crystal & symmetry & theory & result \\
\hline
Ge$_2$SeS & P2$_1$/m & r²SCAN and r²SCAN+rVV10 & optical permittivity ε$_{opt}$ 11.8; phonon contribution to the static permittivity 7.07; index of refraction 3.44; double refraction 0.154; reflectance R (hν < E$_g$) 0.302; α$_e$ 16.7 Å³ per formula unit \\
orthorhombic BaSi$_2$ & - & r²SCAN & conduction-band Fröhlich electron–phonon coupling constant 0.712; electron polaron stabilization energy 14 meV; electron polaron mass 0.50 m₀; hole–LO-phonon Fröhlich coupling α$_h$ 0.769; E$_b$ (hole polaron) 15 meV; m$_{pol}$ (holes) 0.62 m₀ \\